Calculated properties

TaPd4 (space group I4/m) | DFT (PBEsol) | near-Fermi-level density of states (DOS, window half-width ≈ 0.2 eV) 0.828 states/eV per atom
Y3Co7Cu2 (space group R-3m), on the lattice of Y3Co7Pt2 | DFT (PBEsol) | near-Fermi-level density of states (DOS, window half-width ≈ 0.4 eV) 1.133 states/eV per atom | electron spin polarization in an energy window around E_F -52.57 % | largest on-site spin moment 1.292 Bohr magnetons